Within r2SCAN + T-matrix and Boltzmann transport, a sulfur substitutional on oxygen in ZnInGaO₄ (zinc indium gallium oxide) in R3m, #160 (1×10^20 uncharged defects per cm³ at oxygen positions with 1 Ga and 3 Zn in the first shell, ordered lattice) (remark: this method missed its lab check; the real, disordered material conducts heat much less well) is found to have a mean phonon-defect scattering rate from the mass change alone (0.5 THz) of 0.00031 ns⁻¹, a mean phonon-defect scattering rate from the mass change alone (1 THz) of 0.0050 ns⁻¹, a mean phonon-defect scattering rate from the mass change alone (1.5 THz) of 0.026 ns⁻¹, a mean phonon-defect scattering rate from the mass change alone (2 THz) of 0.095 ns⁻¹, a mean phonon-defect scattering rate from the mass change alone (3 THz) of 0.75 ns⁻¹ and a mean phonon-defect scattering rate from the mass change alone (4 THz) of 1.3 ns⁻¹.